Co$_{3}$SiGe$_{3}$ in No. 8 by HSE06 (remark: doubtful: the cell and its end members may not have kept one structure) → Co$_{3}$Ge$_{4}$–Co$_{3}$Si$_{4}$ mixing energy (C2/m endmembers as reference) 2.927 meV atom⁻¹